Compound	Symmetry	Method	Remark	net magnetization [μ_B/atom]
trigonal CsScTeSe	P-3m1, No. 164	r2SCANh	-	0.00
tetragonal Ba₈Nb₈C₇N₈	P-4m2, No. 115	DFT-r2SCAN	-	0.00
LiRh3O6	Pnma	DFT-r2SCAN	the magnetic order is undecided	0.00
monoclinic BaZr₄N₆	P2₁/m, No. 11	DFT-r2SCAN	-	0.00
rhombohedral Ti₃O₂N₂	R-3m, No. 166	DFT-r2SCAN	-	0.00
orthorhombic Bi₂Se₂S	Pnma, No. 62	HSE06+D3	-	0.00
Ni3(Se2O7)(SeO4)2	Cmcm	r2SCAN+U+rVV10	the magnetic order is undecided	0.09
monoclinic Zr₃InC₂Bi	P2₁/m, No. 11	DFT-r2SCAN	-	0.00
orthorhombic Zn₁₅PdTe₁₅	Pmn2₁, No. 31	DFT-r2SCAN	-	0.00
Ti2GaO	P63/mmc	DFT-r2SCAN	the magnetic order is undecided	0.00
monoclinic NaSr₂Ta₅O₁₀	P2₁/m, No. 11	DFT-r2SCAN	-	0.00
wolframite InTaO4	P2/c	DFT-r2SCAN	-	0.00
KPt4CdB2	I-42m	DFT-r2SCAN	-	0.00
triclinic HgSn₁₁Se₂₂	P-1, No. 2	r2SCAN+rVV10	-	0.00
KCdAs	P4/nmm	DFT-r2SCAN	-	0.00
triclinic InRh₁₂Sb₁₀Se₁₃	P1, No. 1	r2SCAN+rVV10	-	0.00
monoclinic Ba₂Y₂Si₂O₉	P2₁/c, No. 14	r2SCAN0	-	0.00
Ta2OsAl3	P63/mmc	DFT-r2SCAN	-	0.00
monoclinic CsMg₂(BF₄)₅	C2/m, No. 12	DFT-r2SCAN	-	0.00
hexagonal HfTiPd₆	P6₃/mmc, No. 194	DFT-r2SCAN	-	0.00
Ba4Sr3LaO8	I4/mmm	r2SCAN+rVV10	-	0.00
trigonal Hg₁₃Te₂	P-3m1, No. 164	r2SCAN+rVV10	-	0.00
cubic RbK₃PO₃N	P2₁3, No. 198	DFT-r2SCAN	-	0.00
tetragonal Ba₂ZrSe₄	I4/mmm, No. 139	vdW-DF3-opt2	-	0.00
hexagonal LaNiO₃	P6₃/mmc, No. 194	DFT-r2SCAN	-	0.00
tetragonal Ag₂ZrO₄	I4₁/a, No. 88	DFT-r2SCAN	-	0.00
ilmenite-type MnVO₃	P-1, No. 2	r2SCAN+U	-	0.00
tetragonal Re₂Fe	I4/mmm, No. 139	DFT-r2SCAN	-	1.10
monoclinic CuMg₈Ni₁₅O₂₄	Cm, No. 8	r2SCAN+U	the magnetic order is undecided	0.02
tetragonal Cs₃Ir₂Ge₂	I4/mmm, No. 139	r2SCAN+rVV10	-	0.01
tetragonal Y₅Si₃	I4/mcm, No. 140	DFT-PBEsol	-	0.00
rhombohedral Ba₂Mg₂As₂Se	R-3m, No. 166	DFT-r2SCAN	-	0.00